Calculated properties

Compound  Space group  System  Theory  Result  measured
Ti₆IrPd  Pm-3, No. 200  neutral Pd vacancy, periodic cell with 32 atoms  HSE  D(E) averaged from about 0.4 eV below to about 0.4 eV above E_F 0.949 states/eV per atom  -
La₂Pd₃AuGa₄  P-4m2, No. 115  neutral Au antisite on the La site, periodic cell with 30 atoms  r²SCAN  D(E) averaged from about 0.4 eV below to about 0.4 eV above E_F 0.545 states/eV per atom  -
rock salt cadmium(II) oxide  -  -  GGA-PBEsol  unit-cell edge length a 4.690 angstrom  a = 4.7 Å
(0 0 1) InSeO₃F surface  P-1, No. 2  thickness t = 6.5 Å  HSE  IP 7.86 eV  -